Calculations on CuVWO₆ (space group R3) with r2SCAN+U yield a formation energy of -1.90 eV/atom. With DFT (r2SCAN), we obtain for a (101) slab of Be₅Sb₂Te₄ (space group I4₁/amd) a surface energy of 0.51 J/m2. With DFT (r2SCAN), we obtain for Ta₄N₅ (space group I4/m) an elongation of the equilibrium shape of 1, a flatness of the equilibrium shape of 1.02, a share of the equilibrium shape on its main form of face of 60 %, a mean surface energy of the equilibrium shape of 1.60 J/m², a formation energy of a 5 nm particle of -1.108 eV per atom and a sphericity of the equilibrium shape of 0.83. With DFT (r2SCAN), we obtain for Ti₄PbC₃ (space group R3̄m) a bulk modulus of 169 GPa. Calculations on a dilute Cu dopant in Nb₂C (space group P3̄m1) with DFT (r2SCAN) yield a heat of solution of Cu of 2.54 eV, a heat of solution of Cu at saturation of 2.54 eV, a change of volume by one atom of Cu of -3.9 Å³ and an excess of the heat at saturation over that from the element of 0.00 eV. Calculations on a (101̄0) slab of Nb₆Tc₇Al (space group R3̄) with DFT (r2SCAN) yield a work function of 4.26 eV. With r2SCAN+U, we obtain for Cu₂Ni₂Mo₃O₁₂ (space group Pnma) a shear modulus of 24 GPa and a Young's modulus of 65 GPa. With DFT (r2SCAN), we obtain for NaBiTe2 (space group R-3m) a volume of 33.0 Å³/atom.